{"formula": "HgZnSeTe", "sg": "R3m", "xc": "DFT (LDA)", "lowest optical phonon at the zone centre (negative if imaginary) [cm⁻¹]": 30.82}
{"formula": "RhTe2 (rhodium ditelluride)", "sg": "Pnnm", "case": "ε_[010] = +1%, uniaxial", "xc": "DFT-PBEsol", "energy relative to the unstrained cell [meV/atom]": 0.830, "uniaxial stress, positive in tension [GPa]": 1.236}